First-principles data

revPBE gives CuNiRu4 (P-3m1) (2/2 superlattice) a DOS within ~0.4 eV of E_F of 1.180 states/eV per atom.
r²SCAN+D3(BJ) gives AlGaNP (Pm) (1/1 superlattice) a DOS within ~0.4 eV of E_F of 0.051 states/eV per atom.
LDA (VWN) gives MnSSe (P2/m) a DOS within ~0.4 eV of E_F of 0.559 states/eV per atom, a spin polarisation near the Fermi level of -21.31 % and a max. atomic spin moment m_s of 2.627 Bohr magnetons.
PBE gives GeHg2N4Si (P3m1) (1/1 superlattice) (remark: doubtful) a DOS within ~0.4 eV of E_F of 0.117 states/eV per atom.
r2SCAN gives Pt2GeSi (Pmc21) a DOS within ~0.4 eV of E_F of 0.244 states/eV per atom.
r2SCAN predicts that ZrN (P63/mmc) has a DOS within ~0.4 eV of E_F of 0.256 states/eV per atom.
PBE gives N2NbZr (P-6m2) a DOS within ~0.4 eV of E_F of 0.389 states/eV per atom.
r2SCAN predicts that CoMnNi3Pt3 (Pmm2) (1/1 superlattice) has a DOS within ~0.4 eV of E_F of 0.697 states/eV per atom, a spin polarisation near the Fermi level of -42.07 % and a max. atomic spin moment m_s of 3.847 Bohr magnetons.